Calculated properties

| Formula | System | Theory | Remark | Result |
|---|---|---|---|---|
| clean MgO(100) slab | reaction Mg* + 2 Hhfac(g) → Mg vacancy holding 2 H + Mg(hfac)2(g) at a top Mg atom (originally bonded to 5 O), surface area of 1.41 nm² per cell | r²SCAN+rVV10 | this method missed its lab check on which materials etch | net reaction energy per atom removed -0.41 eV |
| single Ir atom on suspended monolayer h-BN with a six-atom nanopore (one ring missing) | - | r²SCAN+rVV10 | not checked against measurements; the atom falls into the opening, which then holds it; leaving the opening costs more | barrier to cross the sheet from its landing position 0.00 eV |